DFT results

When Ni on Si's site in 3C-SiC [F-43m] (3C polytype, charge 0, spin 1, about Cs symmetry, nucleus: C with 3 Si at 1.88 to 1.90 Å and 1 Ni at 1.96 Å, 1.96 Å from the atom with the most spin) is calculated with r2SCAN on HSE06 geometries (remark: in a test radical the isotropic part was over 25% off the all-electron value), the isotropic ¹³C hyperfine coupling a is -3.02 MHz and the axial ¹³C hyperfine coupling b (A∥ = a + 2b) is -3.63 MHz. When a substitutional nitrogen impurity paired with a substitutional arsenic impurity in diamond (carbon) (charge +1, spin 1/2, about Cs symmetry, nucleus: C with 4 C at 1.53 to 1.55 Å, 2.34 Å from the atom with the most spin) is calculated with DD-PBE0 on HSE06 geometries, the isotropic ¹³C hyperfine coupling a is 24.0 MHz, the axial ¹³C hyperfine coupling b (A∥ = a + 2b) is 2.37 MHz and the net spin on the atom (in its Voronoi cell) is 0.021 electrons.